First-principles data

DFT (r2SCAN) predicts that cleavage fracture on a (111) plane decorated with Nb_Al substitutional defects in cubic Al (space group Fm-3m) (3.63 Nb atoms/nm² (1 per 4 primitive surface cells), charge-neutral supercell, cleaved between atomic layers 2.30 Å apart) (remark: not checked against measurements) has a change in work of separation per Nb solute atom vs. the undoped crystal, without surface relaxation of 0.50 eV, a peak tensile stress in unrelaxed cleavage of 15.4 GPa and a relative shift of the maximum traction from the pure-crystal value of 13.0 %.